First-principles data

Q: What does DFT-r2SCAN give for ZnInAlTe3Se [P1] (remark: signs depend on the cell's orientation)?
A: The second-order nonlinear coefficient d14 is -58.8 pm/V, the second-order nonlinear coefficient d32 is 17.0 pm/V, the second-order nonlinear coefficient d22 is 6.83 pm/V, the second-order nonlinear coefficient d23 is 6.46 pm/V, the second-order nonlinear coefficient d12 is -3.73 pm/V and the second-order nonlinear coefficient d31 is -3.24 pm/V.